InGaZnO4 (IGZO) (space group P2/m), N interstitial defect (N_i), Ga and Zn ordered in rows, charge +1, spin 1, about Cs symmetry, nucleus: In with 6 O at 2.10 to 2.31 Å, 2.95 Å from the atom with the most spin by PBEsol on HSE06 geometries (remark: this charge is never the stable one; the isotropic part lacks core polarization) -> isotropic hyperfine coupling constant a_iso for ¹¹⁵In 31.1 MHz, axial hyperfine parameter b for indium-115 (with A∥ = a + 2b) 4.35 MHz
bixbyite In2O3 (space group Ia-3), vacancy of O, charge +1, spin 1/2, about C1 symmetry, nucleus: In with 5 O at 2.07 to 2.20 Å, 3.56 Å from the atom with the most spin by r2SCAN on HSE06 geometries (remark: probably depends on the cell's size; the isotropic part lacks core polarization) -> isotropic hyperfine coupling constant a_iso for ¹¹⁵In 458 MHz, axial hyperfine parameter b for indium-115 (with A∥ = a + 2b) 5.49 MHz